Relaxed structures from a DFT study of interstitial Li at the In core of the perfect 60° dislocation in InP (F-43m)

They can include metastable forms and reference structures, such as a clean host or a free molecule. Learned potentials proposed many of the starting structures, and made any amorphous part.

The defect in the dipole's cell (In288LiP288, charge +1), relaxed in r2SCAN:
577
Lattice="19.6787 -20.5315 -0.9592 23.5939 20.5315 0.4259 0 0 16.707" pbc="T T T"
P 23.932 -3.841 -0.061
In 19.045 -2.971 -0.068
In 26.344 -2.999 -0.052
Li 30.944 0.658 -0.144
P 16.705 -3.878 0.038
P 21.71 -7.25 0.124
P 29.083 -7.183 0.137
In 24.115 -6.404 0.091
P 31.553 -3.56 0.094
P 21.514 -17.528 0.211
In 23.973 -16.652 0.203
P 24.134 -14.084 0.223
In 26.581 -13.252 0.228
P 26.639 -10.664 0.191
In 21.776 -9.811 0.199
In 29.072 -9.801 0.216
In 16.902 -6.415 0.206
In 31.506 -6.225 0.193
P 11.413 -0.624 0.238
In 16.804 -16.672 0.268
P 16.945 -14.119 0.336
In 19.343 -13.234 0.261
P 19.377 -10.679 0.26
In 14.617 -9.845 0.395
P 14.545 -7.316 0.407
In 34.159 -2.891 0.418
P 12.237 -10.717 0.532
In 12.056 -3.076 0.455
In 9.823 -6.607 0.641
P 42.145 -0.468 0.591
In 37.391 0.459 0.615
P 34.841 -0.368 0.663
P 7.407 -7.322 0.766
P 9.796 -4.121 0.801
P 37.986 2.964 0.765
In 5.348 -2.928 0.932
In 33.44 4.032 0.905
In 35.85 7.299 0.884
P 33.435 6.541 0.991
P 6.027 -0.443 1.142
In 1.322 0.471 1.108
P 31.136 3.002 1.063
In 31.013 10.697 1.105
In 8.562 0.39 1.164
P 9.206 2.903 1.193
In 28.651 7.368 1.159
P 28.616 9.886 1.201
In 11.788 3.609 1.276
P 11.768 6.258 1.253
P 26.302 6.443 1.301
In 14.181 7.212 1.318
P 14.202 9.83 1.256
P 21.481 9.819 1.34
In 16.639 10.673 1.323
In 23.878 10.7 1.305
P 16.721 13.259 1.328
P 23.944 13.255 1.346
In 26.34 14.153 1.298
P 16.851 2.959 1.44
In 26.41 3.905 1.366
P 19.11 6.395 1.379
In 21.511 7.257 1.367
In 19.168 14.093 1.368
P 19.394 16.656 1.437
P 26.536 16.702 1.396
In 21.854 17.546 1.439
P 14.916 -0.553 1.464
P 24.086 2.965 1.464
In 19.255 3.829 1.469
In 17.255 0.408 1.629
P 22.148 -0.463 1.718
P 29.428 -0.346 1.734
In 24.502 0.437 1.708
P 20.276 -3.846 2.04
In 22.656 -2.989 2.002
P 27.686 -3.784 2.074
In 15.495 -3.001 2.108
In 30.122 -2.873 2.132
P 25.376 -7.233 2.192
In 20.483 -6.397 2.205
In 27.798 -6.372 2.21
P 17.928 -17.564 2.346
In 20.353 -16.653 2.302
P 20.52 -14.095 2.344
In 22.939 -13.226 2.311
P 22.99 -10.659 2.289
P 30.273 -10.719 2.316
In 25.412 -9.811 2.272
P 18.105 -7.27 2.294
P 32.724 -7.155 2.303
In 15.808 -13.221 2.435
In 18.188 -9.815 2.352
In 35.196 -6.385 2.449
P 15.804 -10.687 2.473
In 13.358 -6.474 2.509
P 13.215 -3.955 2.52
P 35.382 -3.8 2.497
In 11.047 -9.904 2.635
In 37.902 -2.989 2.567
P 11.011 -7.398 2.709
P 38.535 -0.475 2.672
In 41.001 0.441 2.663
In 31.389 0.967 2.738
In 6.28 -6.436 2.873
In 8.767 -3.17 2.918
In 34.187 0.717 2.896
In 36.971 3.943 2.873
P 6.365 -3.903 3
P 34.565 3.203 2.999
P 37.012 6.463 2.962
In 29.896 4.054 3.096
In 32.265 7.375 3.091
P 2.434 -0.424 3.197
In 4.908 0.468 3.227
P 29.873 6.55 3.22
P 32.217 9.884 3.17
P 9.516 -0.728 3.282
P 5.472 2.998 3.25
In 7.984 3.801 3.277
P 8.099 6.387 3.28
In 10.564 7.189 3.329
In 12.999 10.747 3.329
In 27.443 10.724 3.309
In 13.55 0.261 3.427
P 13.132 2.844 3.386
P 27.633 3.014 3.437
P 15.446 6.374 3.422
In 25.104 7.294 3.397
P 17.855 9.816 3.418
P 25.062 9.84 3.388
In 20.275 10.671 3.43
P 27.478 13.261 3.373
In 22.773 14.118 3.443
In 15.546 3.785 3.497
In 22.882 3.847 3.547
P 22.73 6.401 3.458
In 17.866 7.238 3.459
P 20.356 13.237 3.455
P 22.998 16.674 3.523
In 25.422 17.594 3.494
P 20.508 2.97 3.578
P 18.537 -0.454 3.761
P 25.733 -0.483 3.825
In 20.908 0.428 3.776
In 28.03 0.496 3.757
P 23.925 -3.848 4.116
In 19.045 -2.971 4.109
In 26.334 -3 4.125
P 16.705 -3.877 4.215
P 21.706 -7.252 4.3
P 29.086 -7.185 4.315
In 24.111 -6.409 4.268
P 31.573 -3.561 4.276
P 21.505 -17.53 4.387
In 16.815 -16.669 4.448
In 23.967 -16.654 4.379
P 24.132 -14.086 4.399
In 26.579 -13.255 4.404
In 19.346 -13.233 4.438
P 19.375 -10.678 4.436
P 26.638 -10.666 4.367
In 21.775 -9.812 4.376
In 29.073 -9.803 4.392
In 16.903 -6.413 4.383
In 31.512 -6.227 4.37
P 11.413 -0.627 4.412
P 16.949 -14.117 4.512
In 14.619 -9.84 4.573
P 14.546 -7.313 4.584
In 12.055 -3.079 4.63
In 34.202 -2.91 4.589
P 12.239 -10.707 4.709
In 9.822 -6.612 4.816
P 42.102 -0.453 4.762
In 37.533 0.438 4.809
P 7.407 -7.332 4.939
P 35.087 -0.455 4.905
P 38.009 2.965 4.947
P 9.796 -4.125 4.977
In 5.349 -2.928 5.107
In 33.424 4.074 5.109
In 35.854 7.312 5.065
P 31.065 3.163 5.194
P 33.433 6.575 5.172
P 6.034 -0.444 5.317
In 8.566 0.391 5.34
In 1.296 0.471 5.283
In 28.669 7.328 5.344
In 31.015 10.685 5.277
P 9.208 2.904 5.369
P 11.768 6.258 5.43
P 14.203 9.831 5.432
P 28.624 9.856 5.377
In 11.79 3.61 5.452
In 26.444 3.886 5.53
P 26.311 6.426 5.475
In 14.182 7.212 5.494
In 21.51 7.256 5.543
P 21.48 9.817 5.516
In 16.637 10.679 5.5
In 23.876 10.699 5.482
P 16.715 13.268 5.505
P 23.945 13.254 5.521
In 19.163 14.1 5.544
In 26.339 14.157 5.47
P 14.916 -0.552 5.641
P 16.85 2.959 5.618
P 24.107 2.962 5.642
In 19.254 3.828 5.648
P 19.109 6.393 5.556
P 19.386 16.667 5.616
P 26.537 16.704 5.569
In 21.849 17.554 5.618
In 17.255 0.407 5.806
P 22.161 -0.459 5.899
P 29.296 -0.425 5.884
In 24.523 0.431 5.894
In 31.445 0.799 6.097
P 20.276 -3.845 6.218
P 27.667 -3.808 6.248
In 22.656 -2.987 6.179
In 15.495 -3 6.285
In 30.102 -2.902 6.293
In 25.408 -9.819 6.449
P 25.367 -7.244 6.368
In 20.484 -6.396 6.382
In 27.788 -6.388 6.386
P 17.93 -17.564 6.53
In 20.354 -16.654 6.483
P 20.519 -14.096 6.522
In 22.937 -13.229 6.489
P 22.986 -10.663 6.466
P 30.271 -10.721 6.493
In 18.188 -9.815 6.529
P 18.105 -7.27 6.471
P 32.723 -7.16 6.482
In 15.807 -13.224 6.61
P 15.804 -10.689 6.649
In 35.193 -6.388 6.636
In 13.358 -6.472 6.686
P 13.215 -3.953 6.697
P 35.374 -3.803 6.7
In 11.047 -9.901 6.814
In 37.895 -2.994 6.754
P 11.011 -7.396 6.887
P 38.549 -0.485 6.918
In 41.011 0.44 6.877
In 6.281 -6.436 7.044
In 34.046 0.692 6.957
In 36.948 3.935 7.039
In 8.768 -3.169 7.093
P 37.011 6.456 7.136
P 6.366 -3.903 7.176
P 34.552 3.168 7.165
In 29.912 4.002 7.344
In 32.257 7.381 7.279
P 2.437 -0.426 7.361
In 4.909 0.467 7.397
P 5.472 2.997 7.424
P 29.88 6.519 7.42
P 32.215 9.889 7.351
P 9.517 -0.727 7.459
In 7.984 3.8 7.452
P 8.098 6.386 7.457
In 10.563 7.187 7.506
In 12.998 10.743 7.506
In 27.441 10.731 7.469
P 27.477 13.266 7.543
In 13.55 0.262 7.603
P 13.132 2.845 7.563
P 27.636 3.004 7.629
P 15.445 6.375 7.599
P 22.73 6.4 7.632
In 17.867 7.238 7.634
In 25.107 7.285 7.567
P 17.856 9.815 7.592
P 25.065 9.834 7.56
In 20.275 10.67 7.605
P 20.357 13.236 7.627
In 22.774 14.118 7.617
In 15.546 3.786 7.674
In 22.89 3.847 7.718
P 23.001 16.674 7.693
In 25.425 17.591 7.67
P 20.513 2.971 7.753
P 18.539 -0.453 7.937
P 25.768 -0.469 8.015
In 20.909 0.429 7.951
In 28.087 0.5 7.957
P 23.927 -3.845 8.293
In 19.046 -2.969 8.286
In 26.335 -2.991 8.3
In 24.112 -6.407 8.445
P 16.706 -3.875 8.392
P 31.55 -3.578 8.448
P 26.637 -10.668 8.545
P 21.707 -7.252 8.477
P 29.081 -7.192 8.492
In 31.505 -6.237 8.547
P 21.515 -17.529 8.563
In 16.803 -16.671 8.625
In 23.973 -16.653 8.556
P 24.134 -14.086 8.576
In 26.58 -13.256 8.581
In 19.343 -13.235 8.615
P 19.375 -10.679 8.613
In 21.775 -9.812 8.553
In 29.071 -9.807 8.57
In 16.905 -6.411 8.559
P 11.413 -0.623 8.59
P 16.945 -14.119 8.69
In 14.623 -9.837 8.75
P 14.548 -7.31 8.761
In 12.056 -3.075 8.807
In 34.155 -2.904 8.775
P 12.243 -10.703 8.886
P 42.153 -0.47 8.937
In 9.823 -6.606 8.993
In 37.423 0.457 8.993
P 7.407 -7.321 9.116
P 34.886 -0.392 9.069
P 37.985 2.968 9.122
P 9.797 -4.12 9.154
In 35.863 7.317 9.241
In 5.349 -2.929 9.283
In 33.466 4.077 9.279
P 31.127 3.155 9.433
P 33.445 6.578 9.35
P 6.026 -0.443 9.493
In 8.561 0.389 9.516
In 1.327 0.471 9.458
P 9.205 2.903 9.546
In 28.649 7.369 9.497
P 28.616 9.888 9.545
In 31.013 10.698 9.452
In 11.787 3.609 9.629
P 11.767 6.258 9.607
P 26.309 6.426 9.65
P 14.201 9.829 9.61
In 26.342 14.151 9.648
In 26.442 3.882 9.715
P 19.111 6.396 9.732
In 14.18 7.211 9.672
In 21.513 7.257 9.719
P 21.482 9.819 9.692
In 16.638 10.67 9.676
In 23.879 10.699 9.655
P 16.722 13.254 9.679
P 23.945 13.255 9.697
In 19.168 14.09 9.72
P 26.537 16.7 9.748
P 14.917 -0.55 9.817
P 16.852 2.961 9.793
P 24.104 2.965 9.819
In 19.257 3.83 9.821
P 19.398 16.653 9.789
In 21.857 17.545 9.792
In 17.257 0.41 9.982
P 22.161 -0.459 10.075
P 29.338 -0.413 10.094
In 24.521 0.434 10.06
P 20.277 -3.844 10.395
P 27.675 -3.798 10.425
In 22.657 -2.986 10.355
P 25.37 -7.239 10.545
In 15.497 -2.997 10.462
In 30.115 -2.901 10.483
P 22.988 -10.661 10.642
In 25.409 -9.815 10.626
P 18.107 -7.269 10.648
In 20.485 -6.395 10.559
In 27.791 -6.38 10.562
In 31.371 0.917 10.585
P 17.934 -17.563 10.7
In 20.357 -16.652 10.656
P 20.521 -14.095 10.698
In 22.939 -13.227 10.665
P 30.272 -10.721 10.672
In 18.189 -9.814 10.706
P 32.723 -7.157 10.66
In 15.809 -13.222 10.789
P 15.806 -10.687 10.826
In 35.197 -6.396 10.803
P 35.389 -3.815 10.846
In 13.361 -6.468 10.863
P 13.217 -3.949 10.874
In 37.908 -2.996 10.92
In 11.051 -9.892 10.99
P 38.579 -0.489 11.028
In 41.03 0.44 11.017
P 11.013 -7.388 11.063
In 6.281 -6.435 11.224
In 36.965 3.937 11.233
In 8.768 -3.169 11.271
In 34.157 0.719 11.271
P 37.013 6.46 11.317
P 6.366 -3.902 11.353
P 34.552 3.205 11.371
In 32.258 7.4 11.446
P 2.437 -0.425 11.549
In 29.91 4.109 11.495
P 32.219 9.907 11.524
P 9.515 -0.727 11.635
In 4.909 0.467 11.58
P 5.473 2.997 11.603
In 7.984 3.8 11.63
P 8.099 6.386 11.635
P 29.86 6.602 11.576
P 13.131 2.845 11.739
In 10.564 7.188 11.684
In 25.109 7.292 11.74
P 25.065 9.838 11.737
In 12.997 10.745 11.685
In 27.446 10.723 11.658
P 27.479 13.261 11.724
In 13.55 0.262 11.779
P 27.663 3.013 11.8
In 15.546 3.786 11.849
P 15.446 6.374 11.776
P 22.734 6.402 11.809
In 17.867 7.238 11.811
P 17.856 9.815 11.771
In 20.276 10.67 11.782
P 20.357 13.236 11.808
In 22.774 14.117 11.795
In 25.424 17.592 11.847
P 20.512 2.973 11.93
In 22.888 3.848 11.893
P 23 16.674 11.876
P 18.539 -0.451 12.114
In 20.909 0.431 12.126
P 25.751 -0.471 12.191
In 28.063 0.492 12.152
P 23.929 -3.843 12.469
In 19.048 -2.968 12.463
In 26.337 -2.99 12.477
In 24.113 -6.405 12.622
P 16.708 -3.873 12.569
P 31.576 -3.552 12.63
P 21.509 -17.53 12.741
In 23.97 -16.653 12.733
P 26.639 -10.664 12.721
In 21.776 -9.81 12.73
In 29.073 -9.801 12.747
P 21.709 -7.25 12.654
P 29.087 -7.182 12.667
In 16.907 -6.409 12.737
In 31.512 -6.221 12.727
In 16.821 -16.666 12.8
P 24.133 -14.085 12.753
In 26.58 -13.253 12.758
In 19.348 -13.231 12.792
P 19.377 -10.677 12.79
P 11.413 -0.623 12.765
P 16.951 -14.116 12.867
In 14.628 -9.831 12.927
P 14.551 -7.305 12.938
In 34.214 -2.917 12.933
In 12.056 -3.076 12.985
P 12.248 -10.689 13.063
P 42.115 -0.456 13.121
In 37.568 0.437 13.149
In 9.823 -6.607 13.171
P 35.136 -0.472 13.229
P 7.407 -7.324 13.295
P 9.796 -4.12 13.332
P 38.017 2.965 13.3
In 35.87 7.333 13.418
In 5.35 -2.928 13.461
In 33.445 4.136 13.476
P 33.445 6.627 13.527
In 1.305 0.47 13.639
P 31.072 3.295 13.587
In 31.015 10.694 13.633
P 6.033 -0.444 13.672
In 8.566 0.391 13.694
P 9.208 2.904 13.723
In 28.664 7.349 13.707
P 28.621 9.873 13.738
In 31.599 0.828 13.758
In 11.79 3.61 13.806
P 11.769 6.258 13.784
P 26.309 6.438 13.827
In 14.182 7.212 13.849
P 14.203 9.831 13.787
In 23.878 10.699 13.833
In 26.341 14.155 13.824
In 26.444 3.9 13.865
P 19.11 6.394 13.908
In 21.511 7.257 13.893
P 21.481 9.818 13.869
In 16.639 10.676 13.855
P 16.717 13.264 13.86
P 23.947 13.254 13.874
In 19.165 14.097 13.899
P 26.537 16.703 13.924
P 14.915 -0.552 13.993
P 16.849 2.959 13.97
P 24.11 2.971 13.994
In 19.253 3.829 13.997
P 19.389 16.663 13.971
In 21.851 17.553 13.971
In 17.254 0.408 14.158
In 24.512 0.44 14.235
P 22.157 -0.459 14.253
P 29.405 -0.337 14.299
In 22.659 -2.986 14.531
P 20.279 -3.844 14.572
P 27.684 -3.783 14.598
In 15.495 -2.999 14.639
In 30.115 -2.857 14.645
P 25.376 -7.232 14.721
In 20.485 -6.395 14.736
In 27.798 -6.369 14.737
In 20.357 -16.652 14.836
In 22.94 -13.225 14.842
P 22.99 -10.658 14.819
P 30.272 -10.719 14.848
In 25.412 -9.81 14.802
P 18.107 -7.27 14.825
P 32.723 -7.156 14.837
P 17.934 -17.563 14.883
P 20.522 -14.094 14.875
In 18.188 -9.816 14.883
In 15.805 -13.227 14.965
P 15.805 -10.691 15.003
In 13.358 -6.47 15.041
In 35.195 -6.387 14.989
P 13.215 -3.951 15.051
P 35.375 -3.803 15.052
In 37.896 -2.993 15.105
In 11.049 -9.898 15.17
P 11.011 -7.393 15.242
In 41.016 0.44 15.232
In 33.992 0.679 15.218
P 38.556 -0.486 15.27
In 6.281 -6.434 15.402
In 8.767 -3.168 15.449
In 36.944 3.927 15.392
P 6.366 -3.901 15.531
P 34.55 3.147 15.503
P 37.009 6.451 15.487
In 32.257 7.393 15.642
P 2.437 -0.426 15.72
In 29.922 4.024 15.743
P 32.216 9.899 15.709
P 9.516 -0.727 15.814
In 4.909 0.468 15.753
P 5.473 2.998 15.779
In 7.984 3.801 15.806
P 8.099 6.387 15.811
P 29.877 6.537 15.785
In 27.44 10.735 15.832
P 13.132 2.845 15.917
In 10.564 7.189 15.86
In 25.102 7.292 15.92
P 17.857 9.815 15.947
P 25.063 9.839 15.915
In 12.998 10.746 15.86
P 27.477 13.269 15.901
In 13.55 0.261 15.957
P 27.624 3.056 15.988
In 15.546 3.786 16.027
P 15.446 6.374 15.953
P 22.728 6.403 15.986
In 17.868 7.238 15.988
In 20.277 10.67 15.959
P 20.358 13.236 15.982
In 22.775 14.117 15.97
P 23.001 16.674 16.049
In 25.425 17.591 16.024
P 20.507 2.972 16.104
In 22.882 3.851 16.065
P 18.533 -0.455 16.29
In 20.901 0.43 16.302
In 28.012 0.557 16.306
P 25.748 -0.48 16.366
